compound & space group & system & theory & result \\
\hline
MoSSe & - & freestanding sheet, uniaxial ΔL/L_0 = -1.5% along the in-plane direction orthogonal to a shortest lattice vector & Stillinger-Weber (force field) & energy relative to the unstrained structure 2.075 meV/atom; 2D uniaxial stress σ (positive in tension) -1.480 N/m \\
TiSnTe4 & P2/m & at 4 GPa & r²SCAN+D3(BJ) & mean atomic volume 27.3 A^3/atom \\
Sn3ZnO4 & R3m & - & rev-vdW-DF2 & average electron effective mass 0.63 m₀ \\
ordered ZnS0.5Se0.25Te0.25 & P3m1 & - & r2SCAN & calculated minimum direct band gap 0.806 eV \\
Pb2ZrRuO6 & Fm-3m & pressurized to 8 GPa & r2SCAN & density of states N(E) averaged over approximately E_F ± 0.2 eV 0.267 states/eV per atom; degree of spin polarisation around E_F -100 %; maximum site-projected spin moment 1.094 μB \\
Co3Pd & Imm2 & FM spin arrangement & LDA & magnetization M 1.35 μB/atom \\
AlB2-type ZrB2 & P6/mmm & - & LDA & density of states N(E) averaged over approximately E_F ± 0.2 eV 0.103 states/eV per atom \\
ordered Ru2Si0.5Ge0.5 & P-6m2 & - & PBEsol & ρ_calc 10.46 g/cm3; average nearest-neighbor distance 2.479 Å; lattice parameter a 4.201 Å; c-axis lattice parameter 5.244 Å; average Ru-site bond length (first coordination sphere) 2.683 Å \\
ordered Mg0.5Zn0.5O & P3m1 & biaxially strained by +1% in the (0001) plane & PBE & energy relative to the unstrained structure 1.532 meV/atom; mean biaxial stress (tension positive) 1.940 GPa \\
Bi2YLuO6 & P3m1 & - & PBEsol & mean atomic volume 14.0 A^3/atom \\
CuGaBr4 & - & freestanding sheet, under an in-plane biaxial strain of +1% & optB88-vdW & ionization energy 5.60 eV \\
B2 RuAl & Pm-3m & +1.2% biaxial strain in the (001) plane & MACE-MPA-0 (machine-learned potential) & energy relative to the unstrained structure 4.780 meV/atom; mean biaxial stress (tension positive) 4.600 GPa \\
HfW2VO8 & P-4m2 & - & PBEsol & magnetization M 0.04 μB/atom \\
InGaO3 & C2/m & pressurized to 8 GPa & r2SCAN & hole effective mass (harmonic mean over directions) 2.365 m₀ \\
ordered Al0.25Ga0.75As0.5Sb0.5 & P1 & ordered P1 structure with 42% unlike-atom pairs & PET-OMat-S (machine-learned potential) & mean atomic volume 26.8 A^3/atom \\
ordered Ga0.5Al0.5BN2 & Cm & biaxially strained by +2.4% in the (001) plane, cell otherwise fixed & HSE06@PBE & calculated band gap 5.23 eV \\